Simulation summary

PbCd2MnCl8 (P2/m)
functional: r2SCAN+U+rVV10
distance between the nearest manganese and chlorine atoms: 2.52 Å
distance between the nearest cadmium and chlorine atoms: 2.64 Å
distance between the nearest lead and chlorine atoms: 2.85 Å